## rubidium copper titanium sulfide Rb$_{2}$Cu$_{2}$TiS$_{4}$ (P4$_{2}$/mcm), substitutional cadmium on the copper site, 1 out of 8
DFT-r2SCAN results
lattice parameter along the a axis: 5.638 Å
c: 13.38 Å
⟨d⟩ from the doped site to its 4 NNs: 2.549 Å
relative change in mean atomic volume: 2.365 %

## corundum-type In2O3 (R-3c), Bi substituting for In, 1 in 16
DFT-r2SCAN results
lattice parameter along the a axis: 5.546 Å
c: 14.60 Å
⟨d⟩ from the doped site to its 6 NNs: 2.334 Å
relative change in mean atomic volume: 1.659 %

## SnGe$_{2}$Se$_{2}$Te (Cmc2$_{1}$)
DFT-HSE06 results
lattice parameter along the a axis: 17.80 Å
b: 6.260 Å
c: 6.160 Å
mass density: 5.319 g cm⁻³
mean nearest-neighbour distance: 2.675 Å
shortest interatomic distance: 2.526 Å

## BaPtGaSn2 (I4mm), Sb substituting for Sn, 10% Sb
DFT-r2SCAN results
lattice parameter along the a axis: 4.795 Å
c: 10.98 Å
⟨d⟩ from the doped site to its 4 NNs: 2.852 Å
relative change in mean atomic volume: -0.021 %

## strontium silver bismuth antimonide Sr$_{2}$Ag$_{4}$BiSb$_{3}$ (P-4m2), substitutional lead on the antimony site (4-fold site), 1 out of 12
DFT-r2SCAN results
lattice parameter along the a axis: 4.698 Å
c: 12.15 Å
⟨d⟩ from the doped site to its 4 NNs: 3.003 Å
relative change in mean atomic volume: 0.241 %

## Au5Cu6Zn (Immm), Ga substituting for Au (site 2 of 3), 1 in 15
DFT-r2SCAN results
lattice parameter along the a axis: 3.908 Å
b: 7.391 Å
c: 11.79 Å
⟨d⟩ from the doped site to its 12 NNs: 2.694 Å
relative change in mean atomic volume: -0.433 %

## niobium platinum germanide Nb$_{6}$PtGe (Pm-3)
DFT-r2SCAN results
lattice parameter along the a axis: 5.161 Å

## indium monobismuthide (InBi) (P4/nmm), substitutional phosphorus on the bismuth site, dopant: P, 6.25%
DFT-PBEsol results
lattice parameter along the a axis: 4.866 Å
c: 4.880 Å
⟨d⟩ from the doped site to its 4 NNs: 2.729 Å
relative change in mean atomic volume: -1.045 %

## barium titanium vanadium oxide BaTiV$_{2}$O$_{8}$ (C2/m)
DFT-r2SCAN results
lattice parameter along the a axis: 8.732 Å
b: 5.575 Å
c: 7.582 Å

## Ga2S2Te (I41md), I substituting for S, 1 in 16
DFT-r2SCAN results
lattice parameter along the a axis: 7.172 Å
c: 10.39 Å
⟨d⟩ from the doped site to its 3 NNs: 2.812 Å
relative change in mean atomic volume: 2.479 %

## Fe$_{2}$Te$_{3}$Se (Pm), substitutional ruthenium on the iron site (next to 2 Se and 4 Te), 1 out of 8
DFT-r2SCAN results
lattice parameter along the a axis: 5.155 Å
b: 3.837 Å
c: 6.160 Å
⟨d⟩ from the doped site to its 6 NNs: 2.582 Å
relative change in mean atomic volume: 1.274 %

## ZrTi$_{4}$Co intermetallic (P4/mmm)
DFT-r2SCAN results
lattice parameter along the a axis: 2.986 Å
c: 11.34 Å
mass density: 5.612 g cm⁻³
mean nearest-neighbour distance: 2.732 Å
shortest interatomic distance: 2.589 Å

## Y$_{2}$PdGa$_{7}$ intermetallic (P4mm)
DFT-r2SCAN results
lattice parameter along the a axis: 4.177 Å
c: 10.77 Å

## yttrium hafnium nitride Y$_{2}$HfN$_{3}$ (I4/mmm)
DFT-r2SCAN results
lattice parameter along the a axis: 3.371 Å
c: 14.23 Å

## β-Ti$_{3}$Au
DFT-r2SCAN results
lattice parameter along the a axis: 5.083 Å
observed: a = 5.094 Å (A15)

## cadmium indium oxide (CdIn$_{2}$O$_{4}$) (I4$_{1}$/amd), substitutional palladium on the indium site, 1 out of 8
DFT-r2SCAN results
lattice parameter along the a axis: 6.509 Å
c: 9.104 Å
⟨d⟩ from the doped site to its 6 NNs: 2.114 Å
relative change in mean atomic volume: -0.945 %

## yttrium silicide YSi$_{3}$ (I4/mmm), substitutional ytterbium on the yttrium site (site 1 of 2), 1 out of 8
DFT-PBEsol results
lattice parameter along the a axis: 7.144 Å
c: 10.69 Å
⟨d⟩ from the doped site to its 12 NNs: 2.955 Å
relative change in mean atomic volume: -0.487 %

## Ge$_{7}$Si (P2$_{1}$/m)
DFT-r2SCAN results
lattice parameter along the a axis: 9.500 Å
b: 3.977 Å
c: 9.501 Å

## delafossite AgInO2 (R-3m), Ru substituting for Ag, 1 in 7
DFT-r2SCAN results
lattice parameter along the a axis: 3.282 Å
c: 18.95 Å
⟨d⟩ from the doped site to its 2 NNs: 1.988 Å
relative change in mean atomic volume: -0.115 %

## CaRuGa2 (R-3m), Co substituting for Ru, 1 in 8
DFT-r2SCAN results
lattice parameter along the a axis: 4.185 Å
c: 15.76 Å
⟨d⟩ from the doped site to its 6 NNs: 2.433 Å
relative change in mean atomic volume: -0.730 %

## barium silicide (BaSi$_{2}$), (010)-oriented film, approximately 8 Å thick
DFT-PBEsol results
lattice parameter along the a axis: 7.171 Å
b: 12.14 Å
mean nearest-neighbour distance: 2.642 Å
geometric thickness (center to center of the outermost atoms): 6.658 Å

## hafnium titanium aluminum nitride HfTi$_{7}$Al$_{2}$N$_{6}$ (P3m1), substitutional carbon on the nitrogen site (site 2 of 6), dopant: C, 16.7%
DFT-r2SCAN results
lattice parameter along the a axis: 3.019 Å
c: 23.66 Å
⟨d⟩ from the doped site to its 6 NNs: 2.110 Å
relative change in mean atomic volume: 1.010 %

## Mg3La3AuIn2 (P-62m)
DFT-r2SCAN results
lattice parameter along the a axis: 7.803 Å
c: 4.727 Å
mass density: 6.104 g cm⁻³
mean nearest-neighbour distance: 3.061 Å
shortest interatomic distance: 2.974 Å

## In$_{8}$PAs$_{3}$Sb$_{4}$ (Pm)
DFT-r2SCAN results
lattice parameter along the a axis: 6.288 Å
b: 4.459 Å
c: 17.89 Å